We ran HSE06 ΔSCF on r2SCAN+rVV10 geometries on a C atom (in CH3; bonded to 3 H, and to Si of the surface) of reacted AlMe3 (split into C2H6Al (on O) and CH3 (on Si)) on amorphous SiO2 after drying, with 1.4 free OH/nm² and exposed, strained Si centers (surface coverage 0.69 nm⁻²) (remark: not checked against measurements; one small patch, and a learned potential made the glass; the surface is metastable, as it has a lower form; other products may be lower) and found that its C 1s CLS (reference: C bonded to 3 H and Al in TMAl gas) is 1.01 eV.
We ran rev-vdW-DF2 on Si2H6 adsorbed on bare W(110) (coverage 0.88 per nm², reacted: split into 2 × SiH3 (on W), 1 Si-Si bond opened) (remark: the same calculation in r2SCAN+rVV10 missed its lab check; other products may be lower) and found that its reaction energy for chemisorption from the gas, with reaction at the surface (negative = exothermic) is -4.93 eV.
We ran r2SCAN on a Ga atom (neighbours O at 1.83, 1.85 and 1.90 Å; H at 1.58 Å; nearest metal Ga at 3.09 Å; 1.58 Å from the defect) at an O vacancy holding one H (charge +1; as H on metal; the missing O was bonded to 1 In and 3 Ga; nearest metals Ga at 2.0 Å, Ga at 2.3 Å, Ga at 2.4 Å, In at 2.5 Å and Ga at 3.7 Å) in amorphous InGaZnO4 (remark: such values missed their lab check; a learned potential made the glass; the sign means little, as η is near 1) and found that its quadrupole interaction constant C_Q of the ⁷¹Ga nucleus is -14.7 MHz and its asymmetry η_Q of the quadrupole coupling tensor is 0.95.
When the reaction SiH2Cl* + H* → SiH2* + HCl(g) (elimination from an adsorbed fragment; the group's Cl leaves with the other site's H) at neighbouring atoms of two dimers in one row (Ge-SiH2Cl and Ge-H) on H/Ge(001)-(2×1), H-covered everywhere but the reaction site (lateral cell area of 2.56 nm²) is calculated with transition-state theory on RPBE//r2SCAN+rVV10 (remark: not checked against measurements; the products lie above the transition state), the log k (base 10, s⁻¹) relative to the beginning of the reaction pathway, T = 300 °C is -7.1, the log k (base 10, s⁻¹) relative to the beginning of the reaction pathway, T = 400 °C is -4.0 and the log k (base 10, s⁻¹) relative to the beginning of the reaction pathway, T = 500 °C is -1.8.
We ran HSE06 on the N_O defect in cubic Y2O3 in Ia-3, #206 (charge 0, spin 1/2, about C1 symmetry, nucleus: N with 4 Y at 2.29 to 2.42 Å, part of the defect and with the most spin) and found that its ¹⁴N HFC principal value A_ii (lowest in magnitude) is -23.3 MHz, its ¹⁴N principal hyperfine coupling constant (middle by magnitude) is -24.0 MHz, its largest-magnitude principal value of the ¹⁴N hyperfine tensor is 84.0 MHz and its core-polarization correction to the ¹⁴N Fermi-contact hyperfine coupling is -36.6 MHz.
We ran r2SCAN+rVV10 on the band of the bend of SiH bonded to three Si (2 modes per cell) at the reacting site after the step SiH3Cl(g) → SiH2Cl* + H* (at the two atoms of one dimer (bare Si and bare Si)) on adsorbate-free Si(001)-(2x1) (A_cell = 2.4 nm²) (remark: not checked against measurements; this method's intensities are noisy on Si and Ge, and weak ones by twofold or more; the product may have lower forms) and found that its IR intensity per cell from the dynamic dipole normal to the surface is 0.0 km/mol.
When D019 ZrNi3 (crystal structure from r2SCAN) is calculated with PBEsol, the ballistic conductance per unit area across the (0001) plane is 0.376 ×10¹⁵ S/m², the ballistic conductance per unit area across the (10-10) plane is 0.192 ×10¹⁵ S/m², the ballistic conductance per unit area across the (11-20) plane is 0.193 ×10¹⁵ S/m² and the ballistic conductance per unit area across the (10-11) plane is 0.298 ×10¹⁵ S/m².
When electron-impact ion-pair formation from gas-phase InF2(OH) yielding InF2⁺ and OH⁻ is calculated with PBE0-D3(BJ)//ωB97X-D3(BJ) (remark: not checked against measurements), the thermochemical threshold E_th(0 K) is 10.70 eV.
When an O atom (bonded to 3 In and 1 Zn at 2.07 to 2.24 Å) in amorphous indium gallium zinc oxide with an atomic ratio of In:Ga:Zn = 1:1:2 (melt-quench model no. 5, without defects) is calculated with HSE06 on r2SCAN geometries (remark: such values missed their lab check; a learned potential made the glass), the ¹⁷O NMR quadrupolar coupling parameter C_Q is -2.71 MHz.
We ran ωB97M-V//ωB97X-D3(BJ) on the gas-phase ion-pair formation e⁻ + ZrCpMe → ZrMe⁺ + Cp⁻ + e⁻ (remark: not checked against measurements) and found that its thermochemical threshold E_th(0 K) is 8.91 eV.
When the elementary step Ru(CH2C(CH)CH2)(CO)3* → Ru(CO)3* + CH2C(CH)CH2* over the Ru(10-15) slab is calculated with r2SCAN+rVV10//rev-vdW-DF2 (remark: the same calculation in rev-vdW-DF2 missed its lab check; the barrier may be too low, as DFT didn't follow the whole path), the E_TS − E_IS, with the adsorbed reactant as initial state is 0.36 eV.
When an O atom (neighbours Zn at 2.02 Å (which has 4 O), In at 2.10 Å (5 O), In at 2.32 Å (6 O), In at 2.57 Å (7 O); 2.91 Å from the defect) at an O vacancy (charge +1; the missing O was bonded to 2 In and 1 Ga; nearest metals Ga at 1.9 Å, In at 2.2 Å, In at 2.6 Å, In at 3.5 Å and In at 3.7 Å) in amorphous indium gallium zinc oxide with an atomic ratio of In:Ga:Zn = 3:1:1 is calculated with LAK on r2SCAN geometries (remark: a learned potential made the glass; it may ionize in a larger cell; this form is never the stable one in HSE06), the local s spin magnetization inside the PAW sphere is 0.007 electrons and the p-projected spin density integrated over the atomic PAW sphere is 0.039 electrons.
When a Zn atom (bonded to 4 O at 1.95 to 2.04 Å) (the lower in coupling of 2 such) in amorphous indium-zinc oxide (1:3 In:Zn) (melt-quench model no. 1, without defects) is calculated with LAK on r2SCAN geometries (remark: such values missed their lab check; a learned potential made the glass), the ⁶⁷Zn quadrupole coupling constant (C_Q) is -17.0 MHz.
When the aqueous cleavage of the Si-Si bond of SiH2(SiH3)-SiH3 (a cluster model of silicon) by HF (no further explicit waters, etchant at 1 mol/L, direct path with no adduct) is calculated with ωB97M-V/C-PCM//B3LYP-D4 (remark: this method missed its lab check), the relative Gibbs energy of the pre-reactive complex (25 °C, separated reactants as zero) is 22.2 kJ/mol, the Gibbs energy of the transition state relative to the separated reactants (Si-F forms, Si-Si breaks and H transfer, 25 °C) is 191.1 kJ/mol and the ΔG(separated reactants → product complex) at 25 °C is -79.8 kJ/mol.
We ran B2GP-PLYP-D3(BJ)//ωB97X-D3(BJ) on the gas-phase dissociative electron attachment e⁻ + SnMe3(NSi2H6) → SnMe3 + NSi2H6⁻ (remark: not checked against measurements) and found that its thermochemical threshold E_th(0 K) is 0.95 eV.
When the As_i defect in Al7 N8 Sc1 in Cm, #8 (alloy with ordered site occupancies) is calculated with r2SCAN with HSE06 band edges (remark: a lower state may be missing; an unsure finite-size correction), the zero-phonon transition energy for electron capture by the q = +3 defect is 2.92 eV, the lattice relaxation energy for electron capture by the +3 charge state is 1.57 eV and the PL FWHM (300 K, electron capture, initial charge +3) is 0.72 eV.
When gaseous SiMe2(NEtMe)⁻ (singlet, anion of: (ethylmethylamido)dimethylsilicon) is calculated with ωB97X-D3(BJ), the length of the shortest bond between central Si and ligand C is 1.946 Å, the longest center-to-ligand Si–C distance is 1.956 Å, the d(Si–N) is 1.825 Å, the angle between two Si–C bonds is 96 deg, the smallest C–Si–N valence angle is 100 deg and the widest angle at silicon between Si–C and Si–N bonds is 102 deg.
When the gas-phase dissociative ionization e⁻ + HfH(NMe2)2 → Hf(NMe2)2 + H⁺ + 2 e⁻ is calculated with r2SCAN-D4//ωB97X-D3(BJ) (remark: not checked against measurements), the thermochemical threshold E_th(0 K) is 16.93 eV.
When the reaction Si-C + CH3OH → Si-OCH3 + H-C of one molecule with one Si-C bond in amorphous SiCN:H with a hydrogen content of 39 at.% (simulation cell Si36N22C28H54) (representative scissile bond of 1.9 Å, attacked Si center bearing 1 N and 3 C, departing C bearing 1 H and 3 Si, angled 104°, 110° and 121° from that bond) is calculated with r2SCAN on r2SCAN+rVV10 geometries (remark: barely checked against measurements; the glass is a bond-switching model; probably about 0.2 eV too low, to judge by coupled cluster on molecules), the E_TS (vs. free gas + empty glass) is 3.03 eV and the ΔE‡ relative to the molecule's lowest minimum beside the bond is 3.24 eV.
When the Ru_N defect in Hf1 N1 in Fm-3m, #225 is calculated with PBEsol on r2SCAN geometries (remark: not checked against measurements), the Ru impurity formation energy, referenced to bulk Ru and N2 is 7.69 eV.
We ran r2SCAN on HSE06 geometries on the Mg_Si defect in β-Si3N4 in P6_3/m, #176 (charge state 0, S = 1, approximately Cs symmetry) and found that its total spin-up minus spin-down population of the Mg atoms is 0.00 electrons, its total spin-up minus spin-down population of the N atoms is 2.03 electrons and its total spin-up minus spin-down population of the Si atoms is -0.02 electrons.
We ran LAK on r2SCAN geometries on an O atom (bonded to 3 In; 1.90 Å from the defect) at interstitial H (charge -1; as a hydroxyl; nearest metals In at 2.5 Å, In at 2.8 Å, In at 2.8 Å, In at 3.1 Å and In at 3.4 Å) in amorphous In-Zn oxide (In:Zn = 2:1) (remark: such values missed their lab check; a learned potential made the glass; metals trap two of the electrons, and in HSE06 such forms are almost never as stable as charge +1; includes a lasting rearrangement of the glass) and found that its ¹⁷O NMR quadrupolar coupling parameter C_Q is 3.71 MHz.
We ran ωB97M-V//ωB97X-D3(BJ) on gaseous Zr(vinyl)(OMe)3 (name: trimethoxo(vinyl)zirconium) (remark: not checked against measurements) and found that its vertical ionization energy is 9.07 eV and its AIE is 8.02 eV.
We ran r2SCAN+rVV10 on one Ir atom on defect-free freestanding single-layer 1T-PtS2 (at the preferred binding site) and found that its distance of the atom from the monolayer mid-plane is 0.16 Å, its Bader effective charge of Ir, positive for electron loss is 0.65 e, its m_Hirshfeld(Ir) is 0.33 μB, its M_tot is 1 μB, its minimum Ir–S distance is 2.29 Å and its minimum Ir–Pt distance is 2.53 Å.
We ran PBEsol on HSE06 geometries on a V_O-C_N pair in sinoite (Si2N2O) (charge +2, spin 1/2, about C1 symmetry, nucleus: Si with 1 O at 1.62 Å, 2 N at 1.71 to 1.75 Å and 1 C at 1.80 Å, 1.8 Å from the atom with the most spin) (remark: the isotropic part lacks core polarization) and found that its ²⁹Si Fermi contact term is 32.1 MHz and its ²⁹Si anisotropic hyperfine parameter b (with A∥ = a + 2b) is -1.13 MHz.
When an In atom (neighbours O at 2.11, 2.19, 2.21, 2.24, 2.28, 2.50 and 2.53 Å; nearest metal In at 3.10 Å; 5.0 Å from the defect) at an O vacancy holding two H (charge +1; as H2; the missing O was bonded to 1 In and 2 Ga; nearest metals Ga at 1.8 Å, In at 2.1 Å, Ga at 3.0 Å, Ga at 3.0 Å and Ga at 3.2 Å) in amorphous indium-gallium oxide (1:1 In:Ga) is calculated with r2SCAN (remark: a learned potential made the glass; it may ionize in a larger cell; this form is never the stable one in HSE06), the local s spin magnetization inside the PAW sphere is 0.006 electrons, the p-projected spin density integrated over the atomic PAW sphere is 0.002 electrons and the d spin density integrated over the atom's PAW sphere is 0.000 electrons.
We ran r2SCAN-D4/SMD//B3LYP-D4 with no outer waters on [Ga(H2O)6]³⁺ + CH2N5⁻ ⇌ [Ga(CH3N5)(OH)(H2O)4]²⁺ + H2O in water (ligand, in any protonation state: 5-aminotetrazolate) (remark: the same calculation in ωB97M-V/SMD missed its lab check; the method's mean absolute error on like measurements is 8.8 log units) and found that its log K for binding at 25 °C is 16.1.
We ran optB88-vdW//r2SCAN+rVV10 on the reaction [C5H4N]* + HfI4 → I* + [C5H4N]HfI3* at a full inhibitor layer of pyridine (bound by pyridine → C5H4N* + ½ H2; 4.7 per nm²), less one molecule per cell, on bare Cu(111) slab (slab cell with a surface area of 1.48 nm²) (remark: not checked against measurements; a product has no bond to the surface, and might desorb) and found that its energy of the adsorbed products relative to the separated reactants is -1.88 eV.
We ran PBEsol on interstitial Sn diffusion in zinc-blende GaAs in F-43m, #216 (path: the lowest for long-range travel, charge +2) (remark: a rival form or path lies close; the same calculation in r2SCAN missed its lab check) and found that its migration volume (positive if pressure raises the barrier) is -2.0 Å3, its dE_m/dε for in-plane biaxial strain, (001) plane (ε > 0 in tension, min. over orientations) is -11 meV/%, its rate of change of the diffusion barrier with equibiaxial tensile strain in the (001) plane, highest value over orientations is 50 meV/%, its lowest (signed) strain coefficient of the migration energy among orientations, under uniaxial tension along [110] is -16 meV/% and its highest change in migration barrier per unit tensile strain over all orientations, uniaxial stress along [110] is 37 meV/%.
When Pca21-phase Hf0.5Zr0.5O2 doped with 3.12% Y and 3.12% Sc (cation-site basis) and containing 1.56% compensating O vacancies (O-site basis) (no applied stress, one SQS realization with cell contents Hf15Zr15YScO63) is calculated with r2SCAN (remark: not checked against measurements), the Hill bulk modulus, B_H is 210 GPa and the shear modulus G (VRH) is 104 GPa.
We ran PBEsol ΔSCF on r2SCAN+rVV10 geometries on an F atom (bonded to 3 Mo of the surface) of reacted SF6 (split into F3S (on O) and 3 × F (on Mo)) on p(2×1)-O/Mo(110) (0.5 ML, threefold hollow) (surface coverage 0.89 nm⁻²) (remark: its lab check passed, but had no case like this; other products may be lower) and found that its F 1s BE (vs. E_F, one-point calibration to experiment) is 684.61 eV.
We ran r2SCAN on a H_i-F_i pair in wurtzite GaN in P6_3mc, #186 (charge 0, Cs symmetry, local vibrational mode: the 2nd highest of 8, a bend or wag of H across its bond to N) and found that its fraction of the mode's kinetic energy localized on the defect's H atom is 0.93, its fraction of the mode's kinetic energy on one N atom 1.01 Å from the defect H atom is 0.04 and its angle between the c axis and the displacement of the defect H atom is 83 deg.